Calculated properties

According to r2SCAN meta-GGA, W8Re (space group I4/mmm) has an incompressibility of 328 GPa.
According to r2SCAN meta-GGA, Au4Ga3Sb3 (space group P3m1) has an incompressibility of 86 GPa.